Simulation summary

amorphous SiO₂ functionalized with Si-CH₃ at 4.1 groups per nm², etch step (*O)2Si(CH3)2 + H2O(g) → (*O)2Si(CH3)(OH) + CH4(g) (H2O replacing CH3), central Si with r(Si–O) = 1.64, 1.65 Å and r(Si–C) = 1.84, 1.85 Å before reaction, scissile bond 1.85 Å, A_cell = 1.45 nm² by r2SCAN+rVV10 (remark: may include the release of crowding strain; one patch of a glass that a learned potential made; one site of one small amorphous model) -> length of the new Si-O bond in the product 1.63 Å